Simulation summary

Formula	Functional	Remark	Migration barrier of the pair of substitutional Ag and a vacancy on Ru sites (along [1-100]) [eV]	Migration barrier of the pair of substitutional Ag and a vacancy on Ru sites (along [11-2-3]) [eV]
Ag diffusion along the (11-22)[1-100] symmetric tilt grain boundary in hcp Ru	DFT (PBEsol)	the same calculation in r2SCAN missed its lab check	2.24	1.66